First-principles data

cubic InP [F-43m, #216] | HSE06@PBE | calculated bandgap 1.32 eV; vs experiment: band gap = 1.34 eV (zincblende, 300 K)
LiMnRhO4 [Imma, #74], under uniaxial strain of +1% in the [100] direction | r²SCAN | calculated bandgap 0.74 eV